Computed values

* IrMn3Ag2 (Pm), (001) plane strained biaxially by -3%, remaining dimensions unchanged: CHGNet 0.3.0 (machine-learned potential) (remark: doubtful) energy relative to the unstrained cell 20.66 meV/atom, mean in-plane stress, positive in tension -7.113 GPa
* SnPt3Se8 (C2/m), +3.38% shear strain between [010] and [100]: r2SCAN+D3(BJ) energy relative to the unstrained cell 1.042 meV/atom, shear stress 0.432 GPa
* MoCo4Pt (F-43m), +2% (001) biaxial strain: MACE-MPA-0 (machine-learned potential) energy relative to the unstrained cell 9.920 meV/atom, mean in-plane stress, positive in tension 6.327 GPa
* Ir8Te5S7 (P1), +2.4% biaxial strain in the (001) plane, other dimensions held: PBEsol energy relative to the unstrained cell 23.30 meV/atom, mean in-plane stress, positive in tension 8.018 GPa
* ordered Mg0.5Hg0.5S (Cm), +1% (001) biaxial strain: PET-OMat-S (machine-learned potential) energy relative to the unstrained cell 1.020 meV/atom, mean in-plane stress, positive in tension 0.632 GPa
* In3BN2P2 (P3m1), -3.6% biaxial strain in the (0001) plane, other dimensions held: PET-OMAD-S (machine-learned potential) energy relative to the unstrained cell 31.52 meV/atom, mean in-plane stress, positive in tension -8.982 GPa
* Al4PAsSb2 (Cm), -1.5% axial strain in the [001] direction: MACE-MPA-0 (machine-learned potential) energy relative to the unstrained cell 1.442 meV/atom, uniaxial stress, positive in tension -1.206 GPa
* Sc3P2Bi (P6_3/mmc), -3% axial strain in the [0001] direction: PBEsol energy relative to the unstrained cell 5.897 meV/atom, uniaxial stress, positive in tension -3.005 GPa
* CdSc2Zr (P4/mmm), +2.25% biaxial strain in the (001) plane: N12 (remark: doubtful) energy relative to the unstrained cell 4.327 meV/atom
* CaGa2Se2Te2 (Cccm), +3.6% (001) biaxial strain: PET-OMAD-S (machine-learned potential) energy relative to the unstrained cell 15.75 meV/atom, mean in-plane stress, positive in tension 2.406 GPa
* Sr2ZrPt3Sb4 (P-4m2), +2.4% (001) biaxial strain: PBEsol (remark: doubtful) energy relative to the unstrained cell 8.009 meV/atom
* Ta11Cr (Cmmm), +1.6% biaxial strain in the (100) plane: PET-OMat-S (machine-learned potential) energy relative to the unstrained cell 4.355 meV/atom, mean in-plane stress, positive in tension 2.526 GPa